Calculated properties

compound	space group	case	functional	remark	result
an isolated pair of neutral Se and Sn atoms	-	lowest electronic state found, relative to the separate atoms	scalar-relativistic ωB97M-V	not checked against measurements	interaction energy ΔE$_{int}$ at 1.3 Å 50.63 eV; interaction energy ΔE$_{int}$ at 1.4 Å 32.22 eV; interaction energy ΔE$_{int}$ at 1.5 Å 19.72 eV; interaction energy ΔE$_{int}$ at 1.6 Å 11.16 eV; interaction energy ΔE$_{int}$ at 1.8 Å 1.376 eV; interaction energy ΔE$_{int}$ at 2 Å -2.826 eV
AuCu3-type ScIn3	Pm-3m	r2SCAN structure	HSE06 + Boltzmann transport with a constant relaxation time	the same calculation in r2SCAN missed its lab check on Hall coefficients for a constant mean free path	weak-field ordinary Hall coefficient at 295 K -3.94 ×10⁻¹⁰ m³/C
H-covered Si(001)-2×1	-	reaction SiH2(g) + H* → SiH3* (insertion in a surface bond) at a surface Si atom, 2.36 nm² cell	rev-vdW-DF2//r2SCAN+rVV10	not checked against measurements; a structure isn't fully relaxed	product energy referenced to the separated reactants -2.75 eV
aqueous oxidation of the Si-Si bond of Si(OH)-Si under the dimer of a nine-atom cage cut from Si(100) and capped with H (a cluster model of silicon) by HO2⁻	-	stepwise oxidation mechanism, 3 additional explicit waters, etchant concentration 1 mol/L	ωB97M-V/SMD//B3LYP-D4	this method missed its lab check	Gibbs free energy of the reactant complex relative to the separated reactants at 25 °C -18.2 kJ mol⁻¹; relative Gibbs energy of TS1 (Si-O formation, 25 °C, separated reactants taken as zero) 10.6 kJ mol⁻¹; Gibbs free energy of the intermediate (adduct) relative to the separated reactants at 25 °C -6.4 kJ mol⁻¹; free energy of the second transition state (Si–O bond forming, Si–Si and O–O bonds breaking, hydrogen transfer) with respect to the isolated reactants at 25 °C 12.7 kJ mol⁻¹; relative Gibbs energy of the post-reaction complex (25 °C, separated reactants as zero) -518.3 kJ mol⁻¹
monoclinic ordered Sc$_{0.125}$Al$_{0.875}$N	Cm	Re dopant on a Sc site, ordered phase of the alloy	DD-RSH-CAM	spin-orbit coupling matters here, and is left out; less sure for a partly filled d or f shell; a charge may not be stable	(−/2−) double acceptor level above the valence band 5.73 eV; (−/2−) double acceptor level below the conduction band 0.29 eV
YAG (yttrium aluminum garnet)	Ia-3d	N at an interstitial site	DD-RSH-CAM	a lower state may be missing; the host's gap may be too wide; this method missed its lab check	(3+/2+) triple donor level above the valence band 2.84 eV; (3+/2+) triple donor level below the conduction band 5.25 eV; (0/−) acceptor level above the valence band 4.70 eV; (0/−) acceptor level below the conduction band 3.39 eV; (−/3−) transition level above the valence band 5.95 eV; (−/3−) transition level below the conduction band 2.14 eV
polar orthorhombic (Pca21) HfO$_{2}$ with Ce on 6.25% of the cation sites	-	(001) thin film, in-plane biaxial strain -3%, one Hf$_{30}$Ce$_{2}$O$_{64}$ quasirandom supercell, homogeneous ferroelectric switching with the path passing through the tetragonal polymorph	r2SCAN	not checked against measurements	ferroelectric switching barrier 76.8 meV per formula unit; ΔE(reversed − initial), same dopant site occupancy 3.5 meV per formula unit; spontaneous polarization P$_{s}$ (half the switched charge along c) 59.0 μC/cm²
amorphous oxide with a metal composition of In:Ga:Zn = 1:2:1	-	O atom (bonded to 1 In and 3 Ga; 3.86 Å from the defect) at interstitial H (charge -1; as H on metal; nearest metals Zn at 1.7 Å, Ga at 1.9 Å, Ga at 2.5 Å, Ga at 2.8 Å and Zn at 3.1 Å)	r2SCAN	not checked against measurements; a learned potential made the glass; usually not the lowest form at this charge; includes a lasting rearrangement of the glass; without the cell's charged background, about 0.2 eV higher per unit of positive charge; with the core hole its sign may differ	O 1s binding energy shift in the initial-state approximation, relative to the O mean in the pristine film 0.23 eV; initial-state oxygen 1s core-electron binding energy minus that of the same atom without the defect -0.30 eV
perovskite CaTiO3 with 2 La for Ca and 2 Al for Ti in 8 formula units	-	one quasi-random cell, stress-free, space group P1, pseudocubic axes a ≤ b ≤ c, single domain at 0 K and fixed strain	LDA	the same calculation in r2SCAN+rVV10 missed its lab check; the perovskite cell's tilts and polarity may come from its cation order; the cell is polar, so this may be a frozen ferroelectric's response; r2SCAN+rVV10 overestimates undoped CaTiO3's permittivity	smallest principal component of the static permittivity tensor 66.2; intermediate principal value of the static permittivity tensor 72.4; largest principal zero-frequency dielectric constant 87.7
splitting of surface-bound SiCl$_{3}$ into surface-bound SiCl$_{2}$ and one chlorine adatom on the nickel/silicon-terminated (010) face of NiSi (b the shortest axis, c the longest)	-	-	RPBE//rev-vdW-DF2	-	activation energy from the adsorbed reactant 0.31 eV
monoclinic zirconium dioxide	P2$_{1}$/c	F at an interstitial site, atoms exchanged with reservoirs of the pure elements	rev-vdW-DF2 with HSE06 band edges	a lower state may be missing; not checked against measurements	ΔH$_{f}$ (E$_{F}$ = E$_{VBM}$ + E$_{g}$/2) -1.56 eV; equilibrium charge state for a mid-gap Fermi level -1 e
interstitial O in amorphous In-Zn-O with an In/Zn atomic ratio of 1/5	-	at a site where it rests at charge 0 as a peroxide ion, with O bonded to In at 2.19 Å, Zn at 2.32 Å, and O bonded to Zn at 1.99 Å, Zn at 2.02 Å, In at 2.34 Å	DD-PBE0	a learned potential made the glass; not checked against measurements, and a related check on crystals missed; one site in one model; includes a lasting rearrangement of the glass	(0/2−) transition level below the conduction band 1.37 eV; (0/2−) transition level above the valence band 1.39 eV